DFT results

Task: estimate the DFT-r2SCAN result for PdAgZn5 (Imma).
Answer: density of states at the Fermi level 0.28 per eV per atom

Q: What does DFT-r2SCAN give for GdFeCoSi2 (I-4m2)?
A: The density of states at the Fermi level is 0.44 per eV per atom.

Task: estimate the r2SCAN+rVV10 result for Pr2BC (C2/m).
Answer: density of states at the Fermi level 0.60 per eV per atom

Q: What does DFT-r2SCAN give for Zr2Ni4AlSi3 (P-4m2)?
A: The density of states at the Fermi level is 0.43 per eV per atom.

Q: What does DFT-r2SCAN give for NiRu2Pt (Pmm2)?
A: The density of states at the Fermi level is 0.90 per eV per atom.

Q: What does DFT-r2SCAN give for Cu3MnSe2S2 (C2)?
A: The density of states at the Fermi level is 0.53 per eV per atom.

Q: What does DFT-r2SCAN give for PdAu14Sb (Amm2)?
A: The density of states at the Fermi level is 0.34 per eV per atom.

Task: estimate the DFT-r2SCAN result for BaSr12 (I4/m).
Answer: density of states at the Fermi level 0.75 per eV per atom

Q: What does DFT-r2SCAN give for ZrNbCo2 (P2_1/m)?
A: The density of states at the Fermi level is 0.69 per eV per atom.

Q: What does DFT-r2SCAN give for Sr2Pd3Ge2 (C2/m)?
A: The density of states at the Fermi level is 0.22 per eV per atom.

Task: estimate the DFT-r2SCAN result for Ir5BeGa4 (P4/mmm).
Answer: density of states at the Fermi level 0.15 per eV per atom

Q: What does DFT-r2SCAN give for Sc3Pt4Zn4 (Immm)?
A: The density of states at the Fermi level is 0.41 per eV per atom.

Q: What does DFT-r2SCAN give for Mg4Ni5Bi4 (R3m)?
A: The density of states at the Fermi level is 0.46 per eV per atom.

Task: estimate the DFT-r2SCAN result for Ti6Fe5Ge (Immm).
Answer: density of states at the Fermi level 0.46 per eV per atom

Q: What does DFT-r2SCAN give for Sc5Ni9Si7 (P-6)?
A: The density of states at the Fermi level is 0.32 per eV per atom.

Task: estimate the DFT-r2SCAN result for Au4InGaSn2 (Imma).
Answer: density of states at the Fermi level 0.43 per eV per atom